According to DFT-LDA, Mg2Ge3ZnS6 [P2/m] (at 3 GPa) has a DOS within ~0.4 eV of EF of 0.061 states/eV per atom. At the r2SCAN meta-GGA level, AsS [C2/c] (at 4.5 GPa) shows a directionally averaged hole effective mass (harmonic mean) of 0.568 m₀. According to DSH, scheelite-type LuVO4 [I41/a] has a lowest photon energy hν with α ≥ 10 μm⁻¹ of 5.707 eV, a R at 589 nm of 13.26 %, a n at 589 nm of 2.145, an absorption index k at 589 nm of 0.000, a n at 193 nm of 2.734 and an absorption index k at 193 nm of 1.155. At the r2SCAN meta-GGA level, KMnBiCl6 [P312] (AFM, alternating (10-11) planes) shows a maximum atom-resolved spin moment of 4.532 Bohr magnetons and an energy relative to the FM-initialized state of -0.64 meV per Mn atom. At the rVV10 level, TiMoReS6 [P3m1] shows a magnetic moment per atom of 0.03 μB/atom. At the AM05 level, TaWC2 [Imm2] shows a DOS within ~0.2 eV of EF of 0.628 states/eV per atom. At the PBEsol+DMFT level, TiNb2In [P42/mmc] shows a largest persistent d-electron local moment in the paramagnet of 0.316 Bohr magnetons, a largest instantaneous d-shell magnetic moment of 1.765 Bohr magnetons and a m*/m_band of 1.208. At the PET-MAD-S 1.6 (machine-learned potential) level, In2Al5As6Sb [R3m] (+0.75% uniaxial strain along [1-100]) shows a volume per atom of 25.3 A^3/atom. At the r2SCAN meta-GGA level, Mn16SnGe [C2/m] (+2.4% uniaxial strain parallel to [010]) shows a strain energy of 4.584 meV atom⁻¹ and a uniaxial tensile stress (negative in compression) of 5.377 GPa. According to CHGNet 0.3.0 (machine-learned potential), TiHf2VO8 [C222] (biaxial ε∥ = +2%, (100) plane) has a volume per atom of 13.1 A^3/atom. At the r2SCAN meta-GGA level, CaH2 [Fm-3m] (relaxed from the fluorite structure) shows an energy relative to the rutile phase of -97.51 meV atom⁻¹. At the SevenNet-l3i5 (machine-learned potential) level, Pt5Cu7 [Cmmm] shows a B0 of 198 GPa.